Calculated properties

1. gaseous AlMe2(NEt2): PBE0-D3(BJ) d(Al-C), centre to ligand 1.956 Å, d(Al-N), centre to ligand 1.782 Å, IAO atomic charge at the Al centre 1.13 e, QTAIM atomic charge q(Al) at the central atom 2.33 e
2. gaseous Al(vinyl)Cl2⁺, doublet, cation of: dichloro(vinyl)aluminium: ωB97X-D3(BJ) distance between the central Al atom and a coordinating C atom 2.060 Å, distance between the central Al atom and a coordinating Cl atom 2.029 Å, smallest C–Al–Cl bond angle 110 degrees, max. bond angle C-Al-Cl 113 degrees, Cl–Al–Cl interatomic angle 137 degrees
3. gaseous AlMe(OiPr)⁻, singlet, anion of: isopropoxo(methyl)aluminium: ωB97X-D3(BJ) distance between the central Al atom and a coordinating C atom 2.036 Å, aluminum–oxygen distance 1.796 Å, carbon–aluminum–oxygen angle 97 degrees
4. an intermediate of the gas-phase ligand exchange Ni(CH2CHCH2)Cp + AlH3 → NiHCp + AlH2(CH2CHCH2), singlet, with both the old and the new bonds: ωB97X-D3(BJ) Al-C bond distance (bond that forms during the reaction) 2.01 Å, Mayer bond order (MBO) of the Al–C bond created during the reaction 0.91
5. gaseous AlEt3(NH3): PBE0-D3(BJ) d(Al-C), centre to ligand 1.989 Å, d(Al-N), centre to ligand 2.071 Å, IAO atomic charge at the Al centre 1.04 e, QTAIM atomic charge q(Al) at the central atom 2.34 e
6. gas-phase ligand-exchange reaction RhCl3 + Al(CH3)3 → Rh(CH3)Cl2 + Al(CH3)2Cl: ωB97X-D3(BJ) second reactant's reacting Al–C bond length 1.96 Å, Mayer bond order of the second reactant's reacting aluminum–carbon bond 1.05, aluminum partial charge in reactant 2 (Hirshfeld scheme) 0.59 e
7. gaseous AlMe2(NCO)⁻, doublet, anion of: (isocyanato)dimethylaluminium: ωB97X-D3(BJ) distance between the central Al atom and a coordinating C atom 2.004 Å, aluminum–nitrogen distance 1.889 Å, C–Al–C interatomic angle 113 degrees, carbon–aluminum–nitrogen angle 107 degrees
8. transition state of the gas-phase ligand metathesis of Co(CH2CHCH2)(CO)3 with AlH3 yielding CoH(CO)3 and AlH2(CH2CHCH2), singlet path: ωB97X-D3(BJ) incipient Al–C bond distance 2.43 Å, BO_Mayer(Al–C) of the forming bond 0.31
9. gaseous Al(CH3)F2: PBE0-D3(BJ) center-to-ligand Al-C distance 1.924 Å, center-to-ligand Al-F distance 1.644 Å, IAO atomic charge at the Al centre 1.58 e, central-atom Al net charge from Bader charge analysis 2.46 e
10. gaseous Al(nPr)3: PBE0-D3(BJ) d(Al-C), centre to ligand 1.971 Å, IAO atomic charge at the Al centre 1.08 e, QTAIM atomic charge q(Al) at the central atom 2.27 e
11. the reactant complex of the gas-phase ligand exchange Sc(MeCp)3 + AlH3 → ScH(MeCp)2 + AlH2(MeCp), singlet: ωB97X-D3(BJ) Al-C bond distance (bond that forms during the reaction) 2.26 Å, Mayer bond order (MBO) of the Al–C bond created during the reaction 0.49
12. gaseous AlEt2⁺, singlet, cation of: diethylaluminium: ωB97X-D3(BJ) distance between the central Al atom and a coordinating C atom 1.917 Å, C–Al–C interatomic angle 177 degrees
13. intermediate of the gas-phase ligand exchange Al(CH3CH(CH3)O)(CH3)2 + AlH3 → AlH(CH3CH(CH3)O)(CH3) + AlH2(CH3), singlet, with both the old and the new bonds: ωB97X-D3(BJ) Al-C bond distance (bond that forms during the reaction) 2.11 Å, Mayer bond order (MBO) of the Al–C bond created during the reaction 0.64
14. gaseous Al(iPr)⁺, doublet, cation of: isopropylaluminium: ωB97X-D3(BJ) distance between the central Al atom and a coordinating C atom 2.117 Å
15. an intermediate of the gas-phase ligand exchange ScCp3 + AlH3 → ScHCp2 + AlH2Cp, singlet, with both the old and the new bonds: ωB97X-D3(BJ) Al-C bond distance (bond that forms during the reaction) 2.13 Å, Mayer bond order (MBO) of the Al–C bond created during the reaction 0.82
16. reactant complex of the gas-phase ligand exchange MoCp(CO)2(NO) + AlCl3 → MoCl(CO)2(NO) + AlCpCl2, singlet: ωB97X-D3(BJ) Al-C bond distance (bond that forms during the reaction) 4.16 Å, Mayer bond order (MBO) of the Al–C bond created during the reaction 0.00
17. gaseous Al(CH3CH(CH2)CH3)2(hfac), hfac: hexafluoroacetylacetonate: PBE0-D3(BJ) center-to-ligand Al-C distance 1.957 Å, r_min(Al–O) from the Al center to the ligand 1.875 Å, maximum aluminum-oxygen bond distance, central atom to ligand 1.882 Å, IAO atomic charge at the Al centre 1.16 e, central-atom Al net charge from Bader charge analysis 2.40 e
18. pre-reaction complex of the gas-phase insertion Al(CH3)2Cl + SiH2 → Al(SiH2CH3)(CH3)Cl, singlet: ωB97X-D3(BJ) scissile Al–C bond distance 1.94 Å, Mayer bond order (MBO) of the Al–C bond cleaved during the reaction 1.11, Al-Si bond distance (bond that forms during the reaction) 2.83 Å, Mayer bond order (MBO) of the Al–Si bond created during the reaction 0.24, Si-C bond distance (bond that forms during the reaction) 3.97 Å, Mayer bond order (MBO) of the Si–C bond created during the reaction 0.00
19. reactant-side complex in the gas-phase protolytic ligand exchange Al(CH3)3 + HN(CH3)2 → Al(N(CH3)2)(CH3)2 + CH4, singlet: ωB97X-D3(BJ) scissile Al–C bond distance 1.98 Å, Mayer bond order (MBO) of the Al–C bond cleaved during the reaction 1.03, scissile H–N bond distance 1.02 Å, Mayer bond order (MBO) of the H–N bond cleaved during the reaction 0.94, Al-N bond distance (bond that forms during the reaction) 2.07 Å, Mayer bond order (MBO) of the Al–N bond created during the reaction 0.46
20. gas-phase reaction Al(CH3)3 + cyclo[NHSiH2NHSiH2] → Al(NHSiH2NHSiH2CH3)(CH3)2, second reactant: a molecular model of a silazane ring of two Si; surface modeled: silicon nitride: ωB97X-D3(BJ) length of the first reactant's aluminum–carbon bond undergoing reaction 1.96 Å, BO_Mayer(Al–C) of the reacting bond in reactant 1 1.05, Al partial charge in the first reactant (Hirshfeld scheme) 0.59 e
21. saddle point of the gas-phase Al(CH3)3 + (CH3)3CNH2 → Al((CH3)3CNH)(CH3)2 + CH4 protolysis step, singlet path: ωB97X-D3(BJ) d(Al–C) of the breaking bond 2.18 Å, Mayer bond index of the breaking Al···C bond 0.59, d(H–N) of the breaking bond 1.35 Å, Mayer bond index of the breaking H···N bond 0.36, incipient Al–N bond distance 1.92 Å, BO_Mayer(Al–N) of the forming bond 0.68
22. the transition state of the gas-phase reaction Al(CH3)3 + cyclo[NHSiH2NHSiH2] → Al(NHSiH2NHSiH2CH3)(CH3)2, singlet path; second reactant: a molecular model of a silazane ring of two Si; surface modeled: silicon nitride: ωB97X-D3(BJ) d(Al–C) of the breaking bond 2.09 Å, Mayer bond index of the breaking Al···C bond 0.64, d(Si–N) of the breaking bond 1.91 Å, Mayer bond index of the breaking Si···N bond 0.71, incipient Al–N bond distance 1.93 Å, BO_Mayer(Al–N) of the forming bond 0.61
23. intermediate of the gas-phase ligand exchange NiCp2 + AlCl3 → NiCpCl + AlCpCl2, triplet, with both the old and the new bonds: ωB97X-D3(BJ) Al-C bond distance (bond that forms during the reaction) 2.04 Å, Mayer bond order (MBO) of the Al–C bond created during the reaction 0.91
24. gaseous AlMe(NH3), name: ammine(methyl)aluminium: ωB97X-D3(BJ) aluminum–carbon distance 2.018 Å, aluminum–nitrogen distance 2.248 Å, carbon–aluminum–nitrogen angle 86 degrees